DFT results

## CH3CH2I* → CH3CHI* + H* on Rh(111) precovered with 6.0 Cl/nm², 1.01 nm² of surface per periodic cell
rev-vdW-DF2 results
remark: this method missed its lab check on clean surfaces' barriers
energy barrier for the surface reaction from the adsorbed initial state: 0.97 eV
reverse activation energy relative to the separately adsorbed products: 0.68 eV

## gallium nitride, Fe dopant on a Ga site adjacent to a Zn dopant on a Ga site, charge 0, spin 2, about C1 symmetry, nucleus: Fe with 4 N at 1.87 to 1.95 Å, part of the defect and with the most spin
HSE06 hybrid DFT results
remark: transition-metal guests' couplings missed their lab check; the orbital term is left out, and may be large
isotropic ⁵⁷Fe hyperfine coupling constant A_iso: -15.1 MHz
⁵⁷Fe dipolar hyperfine parameter A_dip (A∥ = A_iso + 2A_dip): 1.63 MHz

## CF3C(O)O(ads) → CF2C(O)O(ads) + F(ads) on Ir(111) at a F precoverage of 7.8 nm⁻², 1.03 nm² of surface per periodic cell
r2SCAN+rVV10//rev-vdW-DF2 results
remark: not checked against measurements
reaction energy for separately adsorbed reactants and products: 0.86 eV

## amorphous In-Ga-Zn oxide (In:Ga:Zn = 2:1:1), mean spectrum of 8 random O atoms, defect-free, quenched sample 7, 1 eV broadening, energy scale calibrated to ZnO's measured peak
r2SCAN with a full core hole results
remark: such values missed their lab check; a learned potential made the glass
O K-edge absorption threshold (taken at a cross-section of 0.25 Mb): 531.84 eV
E_centroid (O K-edge XAS, 528–548 eV): 538.43 eV
location of the 1st of 2 maxima in the O K-edge absorption cross-section: 533.6 eV
E_peak (O K-edge XAS, 2nd of 2 peaks): 536.5 eV

## gallium phosphide, Mg dopant on a Ga site adjacent to a Zn dopant on a Ga site, charge -1, spin 1/2, about Cs symmetry, nucleus: Mg with 4 P at 2.45 to 2.52 Å, part of the defect, 2.52 Å from the atom with the most spin
PBEsol on HSE06 geometries results
remark: probably depends on the cell's size
e²qQ/h for ²⁵Mg: 3.33 MHz
integrated spin magnetization in the atom's Voronoi volume: 0.029 electrons

## amorphous Ga-Zn oxide (Ga:Zn = 2:1), Ga atom (bonded to 4 O at 1.81 to 1.87 Å) (the 2nd highest in coupling of 3 such), defect-free, quenched sample 3
LAK on r2SCAN geometries results
remark: such values missed their lab check; a learned potential made the glass
⁷¹Ga C_Q: 14.4 MHz

## the reaction TaI5* → TaI4* + I* on Si-terminated TaSi2(10-12) precovered with 3.9 N(CH3)2 per nm², 1.53 nm² cell
rev-vdW-DF2 results
remark: this method missed its lab check on clean surfaces' barriers; the surface itself rearranges
saddle-point energy with respect to the gaseous reactant: -0.39 eV

## (0001) slab in vacuum with 7 cation layers cleaved from bulk wurtzite ZnO (space group P6_3mc), 2×2 cell, 2 OH⁻ on the positive face and 2 H⁺ on the negative face, 1 Be substituting Zn per 36 Å² cell, dopants in the outermost cation layer of the negative face
LDA on r2SCAN+rVV10 geometries results
remark: not checked against measurements
solution energy (taking up wurtzite BeO and giving off wurtzite ZnO): 0.565 eV per Be

## RuO4* → RuO3* + O* on Ru(0001) precovered with 5.9 CH3/nm², 1.02 nm² of surface per periodic cell
harmonic transition-state theory on r2SCAN+rVV10//rev-vdW-DF2 results
remark: the same calculation in rev-vdW-DF2 missed its lab check on clean surfaces' barriers; an adsorbed state may be short-lived; it may split as it lands; may be too fast, as any rise to the separated fragments isn't counted
log10(k_f/s⁻¹) at 200 °C: 11.5
log10(k_f/s⁻¹) at 300 °C: 11.8
log10(k_f/s⁻¹) at 400 °C: 11.9

## H3O⁺-mediated Si–N hydrolysis in the SiN_x cluster model SiF3-NHSiH3 in aqueous acid, 6 added explicit waters, c(etchant) = 1 mol/L, along the associative path
ωB97M-V/SMD//B3LYP-D4 results
remark: this method missed its lab check; no saddle was found, so a constrained structure stands in for it
Gibbs free energy change at 25 °C on going from the separated reactants to transition state 4 (breaking of the Si-N bond): 5.8 kJ/mol

## a-InZnO (In:Zn = 1:3), O atom (bonded to 2 In and 2 Zn; 2.71 Å from the defect) at an O vacancy holding two H (charge +2; as one H on metal and a hydroxyl; the missing O was bonded to 3 In and 1 Zn; nearest metals Zn at 1.7 Å, In at 2.0 Å, In at 2.6 Å, In at 3.0 Å and In at 3.6 Å)
r2SCAN meta-GGA results
remark: not checked against measurements; a learned potential made the glass; without the cell's charged background, about 0.2 eV higher per unit of positive charge; with the core hole its sign may differ
initial-state O 1s core-level binding energy shift relative to the O average in the defect-free film: 0.00 eV
initial-state oxygen 1s core-electron binding energy minus that of the same atom without the defect: 0.29 eV

## a shorted capacitor of polar (Pca21) HfO2 (001) between B-ended TiB2(0001) electrodes, 8 cation planes thick, AlB2-type TiB2 strained to fit the film, abrupt single-domain model, polarization counted from cubic fluorite
RPBE on r2SCAN+rVV10 geometries results
remark: not checked against measurements
out-of-plane electric field E_film (negative if opposed to the polarization P): 4.8 MV/cm

## bilayer of GaSe-type GaInTe2 (Te-Ga-In-Te from the bottom) on GaSe-type GaInTe2 (Te-In-Ga-Te from the bottom) sliding from AbbA BccB to AbbA CaaC stacking, stacking sequence read from the bottom up, capital letters denote anions
r2SCAN+rVV10 results
remark: not checked against measurements
interlayer sliding barrier per unit area: 1.398 meV/Å²
single-layer 2D elastic constant C11: 56.8 N/m
single-layer 2D elastic constant C12: 14.6 N/m

## fluorinated monoclinic ZrO2(001), with 7.5 bridging F per nm², after replacing 2.8 O per nm² by 2 F each, reaction O(surface) + F2(g) → 2 F(surface) + 1/2 O2(g), 1.07 nm² cell
HSE06//r2SCAN+rVV10 results
remark: not checked against measurements; a rebuilt layer, which a real surface needn't reach
mean energy change of the reaction on going from zero to this coverage: -4.71 eV

## non-defective Si-N bond near the Si3N4-on-Al0.25Ga0.75N interface (polar faces), 1.1 Å into the amorphous Si3N4 from interface 2, the N face, (000-1), of Al0.25Ga0.75N against Si3N4, total charge 0, reaction: Si-N + H2O → Si-OH + H-N
RPBE results
remark: one path at one site in one model; the bonds that change differ from those named; an end point may not be fully relaxed; may include a change elsewhere in the stack; not checked against measurements
E_IS relative to neutral site + H2O(g): 0.74 eV

## Al(Me-amd) adsorbed on Cu(111), Me-amd: N,N'-dimethylacetamidinate
rev-vdW-DF2 results
remark: this method missed its lab check
formation energy referenced to solid Al and gas-phase CH4, NH3 and H2: 2.54 eV

## P replacing one Si atom near the interface of the Si3N4/Si(001) stack after H addition, 9.3 Å from interface 1 on the Si side
r2SCAN meta-GGA results
remark: one site in one model; shallow levels aren't counted; the passivant doesn't stay bonded at the defect; its depth differs with its charge
charge state of lowest formation energy with E_F at the silicon valence band edge: 1 e
stable charge state at the Si CBM: 0.00 e

## vacancy formed by removing one surface Si atom from Si-terminated C11b MoSi2(101), most stable bulk-truncated termination
PBEsol + transition-state theory with r2SCAN vibrations results
remark: the same calculation in r2SCAN missed its lab check on pure metals' adatoms; this ideal face wouldn't be stable in equilibrium
decimal logarithm of the defect diffusivity in cm²/s for surface migration along [010] at 300 °C: -11.4

## silylated SiO2 (α-cristobalite, (101) face) with 2.4 –OSi(CH₃)₃ and 2.4 residual OH per nm², N atom (in a molecule with no bond to the surface; bonded to C and W; one of 2 alike) of intact adsorbed W(NtBu)2(NMe2)2, coverage = 0.61/nm2
PBEsol ΔSCF on r2SCAN+rVV10 geometries results
remark: its lab check passed, but had no case like this; one of several forms of this termination
E_B(N 1s) (adsorbate-free surface E_vac = 0, calibrated to one experimental line): 401.48 eV

## initially bare Al(111), then modified (added F: 4.8 per nm²), recoil ejection of AlF from the surface, kick along the outward normal to the group AlF as a whole, which has 3 Al-F bonds to the surface and whose Al lies 1.63 Å below the highest atom, 0.83 nm² cell at 0 K, one trajectory after a recoil of 9.877 eV
r2SCAN molecular dynamics results
peak restoring force F_max on AlF: 6.80 eV/Å
AlF rise at max. force: 0.76 Å
emission angle θ with respect to the surface normal as the AlF comes clear: 6 deg
translational kinetic energy of AlF parallel to the surface at the moment of escape: 0.01 eV
kinetic energy of AlF in its center-of-mass frame as it clears the surface: 0.02 eV
total kinetic energy of the slab atoms at the moment the AlF comes clear: 3.91 eV

## alpha-quartz germania [P3121, no. 152], Hf dopant on a Ge site adjacent to a N dopant on an O site, charge +1, spin 1, about C1 symmetry, nucleus: O with 1 Ge at 1.73 Å and 1 Hf at 1.90 Å, 2.88 Å from the atom with the most spin
r2SCAN on HSE06 geometries results
remark: in a test radical the isotropic part was over 25% off the all-electron value
¹⁷O isotropic hyperfine coupling constant: -1.35 MHz
¹⁷O anisotropic HFCC A_aniso (A∥ = A_iso + 2A_aniso): -1.59 MHz

## clean hexagonal La2O3(0001), surface O atom (bonded to 4 La; 1.1 Å below the adsorbate-free surface's top heavy atom) beside reacted SiHCl3 (split into Cl2HSi (on La and O) and Cl (on La)), coverage = 0.83/nm2
HSE06 ΔSCF on r2SCAN+rVV10 geometries results
remark: its lab check passed, but had no case like this; the substrate's O line converged slowly; other products may be lower; a little less sure, as it converged slowly
E_B(O 1s) − E_B(substrate O 1s): -0.18 eV

## titanium disilicide [Cmcm, no. 63], iodine trapped by the silicon vacancy, energetically most favorable Si site
RPBE on rescaled r2SCAN geometries results
remark: not checked against measurements; the lowest interstitial has a host atom off its site, which may take a high barrier to reach; the small cell strains the interstitial, raising its energy; includes the vacancy's move to another kind of site
log10 of the vacancy concentration per host atom required to trap 50% of the I at 100 °C: -65.9
log10 of the vacancy concentration per host atom required to trap 50% of the I at 400 °C: -36.6
log10 of the vacancy concentration per host atom required to trap 50% of the I at 800 °C: -22.9

## ordered Hf0.5Zr0.5O2 [Pc, no. 7], Y dopant on a Hf site adjacent to a missing O atom, polar orthorhombic phase, Hf and Zr in alternate (001) planes, charge 0, spin 1/2, on the O site with 2 Hf and 1 Zr at a mean 2.11 Å, about C1 symmetry, nucleus: Y with 7 O at 2.21 to 3.02 Å, part of the defect, 3.8 Å from the atom with the most spin
r2SCAN on HSE06 geometries results
integrated spin magnetization in the atom's Voronoi volume: 0.190 electrons